| compound | symmetry | case | functional | result |
|---|---|---|---|---|
| MgLaAgSi₂ | I4̄m2, no. 119 | - | LDA | density of states within about 0.2 eV of the Fermi level 0.452 states/eV per atom |
| LaYSbAs | R3m, no. 160 | - | MS0 | density of states within about 0.2 eV of the Fermi level 0.117 states/eV per atom |
| V₄Mo₃Ru₂ | P3̄m1, no. 164 | external pressure of 8 GPa | optB88-vdW | density of states within about 0.2 eV of the Fermi level 0.709 states/eV per atom |
| Ir₇Ni | Fm3̄m, no. 225 | under uniaxial strain of -1.5% in the [110] direction | PBEsol | density of states within about 0.2 eV of the Fermi level 1.107 states/eV per atom; spin polarisation near the Fermi level 2.33 %; largest spin moment on one atom 0.848 μB; energy relative to the unstrained cell 5.783 meV/atom; uniaxial stress, positive in tension -8.987 GPa |
| MnFeHfSi2 | I-4m2 | - | PBEsol | density of states within about 0.2 eV of the Fermi level 0.606 states/eV per atom; spin polarisation near the Fermi level -34.40 %; largest spin moment on one atom 1.954 μB; magnetocrystalline anisotropy (positive for an easy axis) 0.038 meV/atom; magnetocrystalline anisotropy per volume (positive for an easy axis) 0.448 MJ/m³; orbital moment of the most magnetic element 0.027 μB |
| HfNb₂WC₃ | R3m, no. 160 | external pressure of 6 GPa | r²SCAN | density of states within about 0.2 eV of the Fermi level 0.352 states/eV per atom |
| W₂MoGa₂ | P4/mbm, no. 127 | - | r²SCAN | density of states within about 0.2 eV of the Fermi level 0.613 states/eV per atom |
| InAg₂Sn₄ | C2/m, no. 12 | - | vdW-DF-cx | density of states within about 0.2 eV of the Fermi level 0.475 states/eV per atom |
| Au2InBi | P4/mmm | -0.75% uniaxial strain along [100] | vdW-DF-C09 | density of states within about 0.2 eV of the Fermi level 0.435 states/eV per atom; mean Fermi velocity 9.913 10⁵ m/s |
| Ti₂Co₆B | Fm3̄m, no. 225 | - | WC | density of states within about 0.2 eV of the Fermi level 0.837 states/eV per atom; spin polarisation near the Fermi level 10.58 %; largest spin moment on one atom 0.198 μB |
| FeInSi₂ | Cmcm, no. 63 | - | r²SCAN | density of states within about 0.2 eV of the Fermi level 0.395 states/eV per atom |
| VZnGa₂ | I4̄m2, no. 119 | +2.4% strain along [001], no Poisson relaxation | PBEsol | density of states within about 0.2 eV of the Fermi level 0.472 states/eV per atom; mean Fermi velocity 3.793 10⁵ m/s; energy relative to the unstrained cell 5.415 meV/atom; uniaxial stress, positive in tension 5.116 GPa |